First-principles data

ωB97M-V//ωB97X-D3(BJ) run on reaction GaHBr₂⁺(g) → GaHBr(g) + Br⁺(g) (remark: not checked against measurements) finished: dissociation energy at 0 K = 5.22 eV
ωB97M-V//ωB97X-D3(BJ) run on the gas-phase dissociation Si(O)HBr⁻ → SiHBr + O⁻ (remark: not checked against measurements) finished: dissociation energy at 0 K = 5.79 eV
ωB97M-V//ωB97X-D3(BJ) run on the gas-phase dissociation GaF3(NHMe2)⁺ (in loosely held pieces) → GaF3 + HNMe2⁺ (remark: not checked against measurements) finished: dissociation energy at 0 K = 0.45 eV
ωB97M-V//ωB97X-D3(BJ) run on CHFCl⁻(g) → CHCl⁻(g) + F(g) (remark: not checked against measurements) finished: dissociation energy at 0 K = 4.79 eV